Computed values

According to optB88-vdW//r2SCAN+rVV10, the reaction MoO2Cl* + H2 → (MoO2Cl·H2)* (with its H-H bond parted) on amorphous WO3 with 4.1 OH per nm² (a model of tungsten's native oxide), carrying the product of O-H* + MoO2Cl2 → O-MoO2Cl* + HCl (1.46 nm² cell) (remark: not checked against measurements; one patch of a glass that a learned potential made; the path was followed in a higher electronic state; the precursor's own reaction is doubtful) has a reaction energy (from the separated reactants to the adsorbed products) of 0.08 eV.
According to RPBE//r2SCAN+rVV10, the reaction Si2H6(g) → Si2H5* + H* (dissociative adsorption) at the two atoms of one dimer (bare Ge and bare Ge) on clean Ge0.875Sn0.125(001)-(2×1) with ain-plane = a_Ge (ε = −1.9%) (A = 2.56 nm² per surface cell) (remark: r2SCAN+rVV10 missed its lab check on barriers; one random arrangement of the alloy) has an activation barrier (from the adsorbed state) of 0.49 eV, a transition-state energy (relative to the separated reactants) of 0.78 eV, a reverse barrier of 1.43 eV and an overall barrier (largest rise from any state to a later one) of 0.78 eV.
At the LDA level, the polar o-phase of Hf0.5Zr0.5O2 (Pca2_1) with Si substituting 6.25% of the cations and 3.12% of the O sites left vacant without charge compensation (0 GPa, Hf15Zr15Si2O62 quasirandom supercell, single configuration, single domain, 1-axis on the long axis, 3-axis on the polarization vector as defined from cubic fluorite) (remark: not checked against measurements) shows an elastic constant C11 of 340 GPa, an elastic constant C22 of 383 GPa, an elastic constant C33 of 391 GPa, an elastic constant C23 of 137 GPa, an elastic constant C13 of 122 GPa and an elastic constant C12 of 140 GPa.
At the r2SCAN-D4/SMD//B3LYP-D4 with no outer waters and a literature proton hydration energy level, the aqueous equilibrium [TeO(OH)2(H2O)] ⇌ [TeO2(OH)]⁻ + H2O + H⁺ (remark: the same calculation in ωB97M-V/SMD missed its lab check; the method's mean absolute error on like measurements is 4.0 log units) shows a pKa at 25 °C of 7.9.
According to a collision-limit estimate on CCSD(T)//PBE0-D3(BJ), the gas-phase reaction Ir(MeCp)(C2H4)2 → Ir(MeCp)(C2H4) + C2H4 (remark: not checked against measurements) has a log10 of an upper bound on the high-pressure rate constant in s⁻¹ (200 °C) of -3.0, a log10 of an upper bound on the high-pressure rate constant in s⁻¹ (300 °C) of 0.8 and a log10 of an upper bound on the high-pressure rate constant in s⁻¹ (400 °C) of 3.4.
At the optB88-vdW//r2SCAN+rVV10 level, the reaction HfCl4 → HfCl3* + Cl* at a full inhibitor layer of 1-hexyne (bound by BuCCH → C6H9* + ½ H2; 5.4 per nm²), less one molecule per cell, on W (110), bare (A = 1.48 nm² per cell) (remark: not checked against measurements; other bonds change too) shows a reaction energy (from the separated reactants to the adsorbed products) of -0.04 eV.
According to r2SCAN+rVV10, antipolar orthorhombic (Pbca) Hf0.5Zr0.5O2 with Co on 3.12% of the cation sites and compensating vacancies on 1.56% of the O sites (stress-free, one quasi-random Zr16Hf15CoO63 cell) has a volume per cation site of 33.27 Å³ and a net spin moment of the cell (from a start with parallel spins) of 3 μB.
According to r2SCAN+rVV10, a rearranged form of amorphous HfO2 with F, after adsorbing 3.3 HF per nm² (1.20 nm² cell) (remark: a rebuilt layer, which a real surface needn't reach; one patch of a glass that a learned potential made) has a mean Bader charge (added H bonded to 1 O) of 0.65 e and a mean H-O bond length (added H bonded to 1 O) of 0.978 Å.
At the PBEsol on HSE06 geometries level, Al on N's site in wurtzite AlN (P63mc) (charge +1, spin 3/2, about C3v symmetry, nucleus: Al with 4 N at 1.85 to 1.95 Å and 1 Al at 2.61 Å, 4.58 Å from the atom with the most spin, mean of 3 alike) (remark: the isotropic part lacks core polarization) shows an isotropic ²⁷Al hyperfine coupling a of 6.30 MHz and an axial ²⁷Al hyperfine coupling b (A∥ = a + 2b) of 0.75 MHz.
At the CCSD(T)//ωB97X-D3(BJ) level, the gas-phase dissociative electron attachment e⁻ + BH2(OSiMe3) → BH2 + OSiMe3⁻ (remark: not checked against measurements) shows a thermochemical threshold energy at 0 K of 3.54 eV.
According to PBEsol on HSE06 geometries, a carbon interstitial defect complexed with a substitutional germanium atom (C_i–Ge_Si) in Si (charge +1, spin 1/2, about Cs symmetry, nucleus: Ge with 4 Si at 2.41 to 2.50 Å, part of the defect, 3.81 Å from the atom with the most spin) (remark: sensitive to the k-mesh) has a net spin on the atom (in its Voronoi cell) of 0.002 electrons.
At the r2SCAN level, a-InSiO_x (In:Si = 14:1) (remark: a learned potential made the glass; not checked against measurements) shows a share of linked metal-oxygen polyhedra that share a corner of 68 %, a share of linked metal-oxygen polyhedra that share an edge of 31 % and a share of linked metal-oxygen polyhedra that share a face of 1 %.
At the HSE06 level, a substitutional copper impurity at the molybdenum site (Cu_Mo) in molybdenite (MoS2) (P63/mmc) (remark: this charge state isn't settled) shows a distance from the Cu atom to its nearest neighbour, S (charge -5) of 2.27 Å and a displacement of the Cu atom from the lattice site (charge -5) of 0.49 Å.
At the HSE06//r2SCAN+rVV10 level, the reaction HBr(g) → HBr(surface, split or whole) on rearranged bare β-Ga2O3(010) after HBr adsorption to a coverage of 5.1 nm⁻² (surface area of 1.37 nm² per cell) (remark: not checked against measurements; a rebuilt layer, which a real surface needn't reach) shows a mean reaction energy (from zero up to this coverage) of -1.96 eV and a mean reaction energy (from 2.9 per nm² up to this coverage) of -1.40 eV.
According to r2SCAN, a Zn atom (bonded to 4 O; 3.60 Å from the defect) at interstitial H (charge -1; as H on metal; nearest metals Zn at 1.7 Å, Zn at 1.7 Å, Zn at 2.6 Å, Zn at 2.6 Å and Zn at 2.7 Å) in amorphous In-Zn oxide (In:Zn = 1:3) (remark: not checked against measurements; a learned potential made the glass; usually not the lowest form at this charge; without the cell's charged background, about 0.2 eV higher per unit of positive charge; with the core hole its sign may differ) has an initial-state Zn 1s binding-energy shift (relative to its element's mean in the defect-free film) of 0.06 eV and an initial-state Zn 1s binding-energy shift (relative to the same atom without the defect) of -0.03 eV.
According to rev-vdW-DF2, chlorine at the coincidence interface joining Ir(111) to a graphene bilayer (one solute atom per 0.83 nm², matched at 13:16 surface cells, rotated by 13.9°, graphene strained by -0.5% and -0.5%) (remark: the same calculation in r2SCAN missed its lab check; an idealized interface, with no sites tried inside the graphene) has a Rice-Wang change in the work of separation per solute atom (negative if embrittling) (solute on the Ir fracture surface) of -1.61 eV.
At the LAK + Boltzmann transport with a constant mean free path level, YMgZn (P-62m) (at the r2SCAN equilibrium geometry) (remark: the same calculation in r2SCAN missed its lab check; so anisotropic that a polycrystal's value can lie far from the mean) shows an apparent carrier density from the size of the mean Hall coefficient at 295 K of 1.90 ×10²² cm⁻³ and a Hall mobility at 295 K per nm of mean free path of 2.02 cm²/(V s).
According to RPBE ΔSCF on r2SCAN+rVV10 geometries, a C atom (bonded to 3 H and N; one of 8 alike) of intact adsorbed Hf(NMe2)4 on H-covered Ru(0001) (θ = 1 ML, fcc sites) (coverage 0.99 × 10¹⁴ cm⁻²) (remark: its lab check passed, but had no case like this; partly dissociated, with a bond stretched by over 18%; a bond of the surface opens) has a core-level C 1s binding energy (from the Fermi level, calibrated to one measured line) of 285.30 eV.
At the transition-state theory on optB88-vdW//r2SCAN+rVV10 level, the reaction MoOF4 → MoOF3* + F* at a full inhibitor layer of butanethiol (bound by BuSH → C4H9S* + ½ H2; 5.6 per nm²), less one molecule per cell, on clean TiN(100) (in-plane cell area 1.78 nm², pressure of the gas 10 Pa) (remark: not checked against measurements; from a constrained structure, not a true saddle; the adsorbed precursor is ionized, so this holds only at about one per cell; the inhibitors move aside, over an unknown barrier; the product can fall back, so it assumes a further step that takes 1 s; the reference layer relaxed to a lower form; the top may be a constrained point on the way into the layer; with estimated vibrations) shows a log10 of the net rate per site in s⁻¹, ignoring competing reactions (250 °C) of 3.9, a log10 of the net rate per site in s⁻¹, ignoring competing reactions (400 °C) of 0.1 and a log10 of the net rate per site in s⁻¹, ignoring competing reactions (550 °C) of -2.5.
According to LAK on r2SCAN geometries, an O atom (bonded to 3 In; 2.86 Å from the defect) at an O vacancy (charge +2; the missing O was bonded to 3 In and 1 Ga; nearest metals In at 2.1 Å, In at 2.5 Å, In at 2.5 Å, Ga at 2.8 Å and Ga at 3.7 Å) in amorphous In-Ga-Zn oxide (In:Ga:Zn = 3:2:1) (remark: such values missed their lab check; a learned potential made the glass) has a quadrupole coupling C_Q of ¹⁷O of 5.49 MHz.
At the r2SCAN+rVV10 level, gadolinium- and tantalum-doped TiO2 anatase (1 Gd and 1 Ta in place of titanium in 8 formula units) (most favorable arrangement found, P1 symmetry, no external stress) (remark: not checked against measurements) shows a mean bond length of Ti of 1.938 Å, an effective coordination number of Ti of 5.7, a mean bond length of Gd of 2.242 Å, an effective coordination number of Gd of 5.8, a mean bond length of Ta of 1.972 Å and an effective coordination number of Ta of 5.9.
According to r2SCAN, an O atom (bonded to 2 In and 1 Ga; 3.07 Å from the defect) at interstitial H (charge -1; as H on metal; nearest metals In at 1.7 Å, Zn at 2.5 Å, Ga at 2.7 Å, Ga at 2.7 Å and Ga at 3.6 Å) in a-InGaZnO4 cooled at a rate of 3 × 10¹² K/s (remark: such values missed their lab check; a learned potential made the glass; usually not the lowest form at this charge; includes a lasting rearrangement of the glass) has a quadrupole coupling C_Q of ¹⁷O of 4.87 MHz and a field-gradient asymmetry η of 0.71.
At the harmonic transition-state theory on rev-vdW-DF2 level, SiH4* + Cl* → SiH3* + HCl* on δ-Ni2Si(100) (Ni termination, b < a < c) (remark: this method missed its lab check on barriers) shows a log10 of the forward rate constant in s⁻¹ (200 °C, per site at unit coverages) of 2.9, a log10 of the forward rate constant in s⁻¹ (300 °C, per site at unit coverages) of 4.7, a log10 of the forward rate constant in s⁻¹ (400 °C, per site at unit coverages) of 6.0 and a log10 of the backward rate constant in s⁻¹ (300 °C, per site at unit coverages) of 9.5.
At the HSE06 level, a carbon interstitial defect (C_i) in alpha-Al2O3 (R-3c) (net spin moment: 0 μB for charge +2, 1 μB for charge +1, metastable defect configuration for charge +2) (remark: the same atoms are lower as another defect; one charge is never the lowest (negative U); from an extrapolated curve; such barriers missed their lab check, and real ones can be far lower) shows a classical capture barrier from the configuration-coordinate curves (electron capture at charge +2) of 0.07 eV.